{"formula": "Cr3Si-type PtTi3", "xc": "DFT-r2SCAN", "density of states within about 0.2 eV of the Fermi level [states/eV per atom]": 1.183}
{"formula": "PdY", "sg": "Cmcm", "case": "uniaxially strained by +2.4% along [010]", "xc": "DFT-PBEsol", "density of states within about 0.2 eV of the Fermi level [states/eV per atom]": 0.692, "mean Fermi velocity [10⁵ m/s]": 4.728, "uniaxial stress, positive in tension [GPa]": 1.950}
{"formula": "B4MoV", "sg": "P6/mmm", "xc": "OFR2", "density of states within about 0.2 eV of the Fermi level [states/eV per atom]": 0.403}
{"formula": "GaScY", "sg": "P4/nmm", "case": "constrained to the YScSn lattice", "xc": "DFT (LDA)", "density of states within about 0.2 eV of the Fermi level [states/eV per atom]": 1.596}
{"formula": "Ta3Ge2Si4", "sg": "C222", "xc": "LAK", "density of states within about 0.2 eV of the Fermi level [states/eV per atom]": 0.323}
{"formula": "Mo3Pt2Cu3", "sg": "P-4m2", "xc": "r2SCAN+SOC", "density of states within about 0.2 eV of the Fermi level [states/eV per atom]": 0.587}
{"formula": "Cu2Se", "sg": "C2/m", "xc": "r2SCAN+D3(BJ)", "density of states within about 0.2 eV of the Fermi level [states/eV per atom]": 0.144}
{"formula": "Ga2SnTe4", "sg": "C2/m", "case": "constrained to the Ga2GeTe4 lattice", "xc": "DFT-HSE06", "remark": "doubtful: this method may have relaxed the cell to another structure than the given one", "density of states within about 0.2 eV of the Fermi level [states/eV per atom]": 0.154}
{"formula": "NbWMo", "sg": "P3m1", "xc": "MS-PBEl", "density of states within about 0.2 eV of the Fermi level [states/eV per atom]": 0.480, "mean Fermi velocity [10⁵ m/s]": 7.735}
{"formula": "Fe2MnNi", "sg": "I4/mmm", "case": "+2% (001) biaxial strain", "xc": "DFT-r2SCAN", "remark": "doubtful: it relaxed to a cell whose proportions differ from the given one's by over 8%", "density of states within about 0.2 eV of the Fermi level [states/eV per atom]": 0.764, "mean Fermi velocity [10⁵ m/s]": 3.604, "spin polarisation near the Fermi level [%]": -60.48, "largest spin moment on one atom [μB]": 3.572, "energy relative to the unstrained cell [meV/atom]": 7.103, "mean in-plane stress, positive in tension [GPa]": 4.457}
{"formula": "MoTi5", "sg": "Cmmm", "case": "constrained to the V5Mo lattice", "xc": "DFT-HSE06", "density of states within about 0.2 eV of the Fermi level [states/eV per atom]": 0.885}
{"formula": "AlCoRu", "sg": "Cmcm", "case": "+1.6% (001) biaxial strain", "xc": "optB88-vdW", "density of states within about 0.2 eV of the Fermi level [states/eV per atom]": 1.075, "spin polarisation near the Fermi level [%]": -38.12, "largest spin moment on one atom [μB]": 1.616}
{"formula": "Fe2MnNZn", "sg": "P4/mmm", "xc": "vdW-DF-C09", "density of states within about 0.2 eV of the Fermi level [states/eV per atom]": 1.191, "spin polarisation near the Fermi level [%]": -24.82, "largest spin moment on one atom [μB]": 2.679}
{"formula": "LaPb2S3", "sg": "P-3m1", "xc": "DFT-r2SCAN", "density of states within about 0.2 eV of the Fermi level [states/eV per atom]": 0.571}
{"formula": "Cu3Te2", "sg": "R32", "case": "on the lattice of Pd3Te2", "xc": "DFT-PBEsol", "density of states within about 0.2 eV of the Fermi level [states/eV per atom]": 0.775, "Drude plasma energy (mean over directions) [eV]": 3.136, "Drude plasma energy (in the basal plane) [eV]": 2.713, "Drude plasma energy (along c) [eV]": 3.845, "resistivity times mean free path, ρλ (mean over directions) [10⁻¹⁶ Ω m²]": 15.11, "resistivity times mean free path, ρλ (in the basal plane) [10⁻¹⁶ Ω m²]": 17.40}
{"formula": "AuCd-type MoPt", "case": "uniaxially strained by -1% along [001]", "xc": "LAK", "density of states within about 0.2 eV of the Fermi level [states/eV per atom]": 0.613, "mean Fermi velocity [10⁵ m/s]": 4.231, "energy relative to the unstrained cell [meV/atom]": 2.079, "uniaxial stress, positive in tension [GPa]": -4.028}
{"formula": "Ni6BSi2", "sg": "P-62m", "xc": "r2SCAN+rVV10", "density of states within about 0.2 eV of the Fermi level [states/eV per atom]": 0.432}
{"formula": "SrMgCuGa", "sg": "R3m", "xc": "rVV10", "density of states within about 0.2 eV of the Fermi level [states/eV per atom]": 0.667}
{"formula": "PtRu", "sg": "P4/mmm", "xc": "DFT (LDA)", "density of states within about 0.2 eV of the Fermi level [states/eV per atom]": 1.333, "mean Fermi velocity [10⁵ m/s]": 5.017}
{"formula": "NbPt", "sg": "P4/nmm", "xc": "DFT-HSE06", "density of states within about 0.2 eV of the Fermi level [states/eV per atom]": 0.482, "mean Fermi velocity [10⁵ m/s]": 5.988, "shear modulus (Hill average) [GPa]": 57.11, "Young's modulus (Hill average) [GPa]": 158.3, "elastic constant C11 [GPa]": 337.6, "elastic constant C12 [GPa]": 158.8}
{"formula": "Ge5Sn3", "sg": "Cm", "xc": "DFT-HSE06", "density of states within about 0.2 eV of the Fermi level [states/eV per atom]": 0.025}
{"formula": "NaCl-type InSe", "xc": "DFT (LDA)", "density of states within about 0.2 eV of the Fermi level [states/eV per atom]": 0.504, "mean Fermi velocity [10⁵ m/s]": 8.450}
{"formula": "LiNiP", "sg": "P4/nmm", "case": "on the lattice of RhNiP", "xc": "DFT-PBEsol", "density of states within about 0.2 eV of the Fermi level [states/eV per atom]": 0.659, "Drude plasma energy (mean over directions) [eV]": 5.328, "Drude plasma energy (in the basal plane) [eV]": 5.512, "Drude plasma energy (along c) [eV]": 4.938, "resistivity times mean free path, ρλ (mean over directions) [10⁻¹⁶ Ω m²]": 7.894, "resistivity times mean free path, ρλ (in the basal plane) [10⁻¹⁶ Ω m²]": 7.029}
{"formula": "CuNiPdSi", "sg": "I-4m2", "xc": "DFT-PBEsol", "density of states within about 0.2 eV of the Fermi level [states/eV per atom]": 0.418, "mean Fermi velocity [10⁵ m/s]": 6.193, "Drude plasma energy (mean over directions) [eV]": 6.752, "Drude plasma energy (in the basal plane) [eV]": 5.801, "Drude plasma energy (along c) [eV]": 8.334, "resistivity times mean free path, ρλ (mean over directions) [10⁻¹⁶ Ω m²]": 8.652}